{"compound": "Nb3Mo2Ru", "system": "(010) film, about 14 Å thick ({110} on the underlying cubic axes)", "method": "DFT-HSE06", "calculated band gap [eV]": 0.0}
{"compound": "Ba₂FN₂", "space_group": "C2/c, #15", "method": "DFT-PBEsol", "calculated band gap [eV]": 0.0}
{"compound": "Pb₃Se₄Sn", "space_group": "Cm, #8", "method": "DFT-HSE06", "calculated band gap [eV]": 0.2}
{"compound": "Ge₃Sn₂Te₅", "space_group": "Cm, #8", "system": "(010)-oriented surface, 6.4 Å film", "method": "DFT-PBEsol", "calculated band gap [eV]": 0.3}
{"compound": "Hf₂Zr₇", "space_group": "P6̄2m, #189", "system": "(101̄0)-oriented surface, 22.4 Å film", "method": "DFT-PBEsol", "calculated band gap [eV]": 0.0}
{"compound": "AsSeTa", "space_group": "Immm, #71", "method": "DFT-HSE06", "calculated band gap [eV]": 0.0}
{"compound": "Mg₂Te₅Zn₃", "space_group": "I4̄m2, #119", "system": "(100)-oriented surface, 4.4 Å film", "method": "DFT-r2SCAN", "calculated band gap [eV]": 2.8}
{"compound": "Ir2PdGa3", "space_group": "P4/mmm", "system": "(110) surface, 8.2 Å film", "method": "DFT-HSE06", "calculated band gap [eV]": 0.0}
{"compound": "Li₂NaSb", "space_group": "Fm3̄m, #225", "system": "(110)-oriented surface, 21.5 Å film", "method": "DFT-HSE06", "calculated band gap [eV]": 1.4}
{"compound": "Nb7Mo", "space_group": "I4/mmm", "system": "(100) surface, 4.6 Å film", "method": "r²SCAN+D3(BJ)-ATM", "calculated band gap [eV]": 0.0}
{"compound": "Fe₃Nb₂Zn₃Zr₄", "space_group": "C2/m, #12", "method": "vdW-DF-C09", "calculated band gap [eV]": 0.0}
{"compound": "Bi₂CaO₄", "space_group": "C2/m, #12", "system": "(001)-oriented surface, 18.3 Å film", "method": "SCAN", "calculated band gap [eV]": 2.2}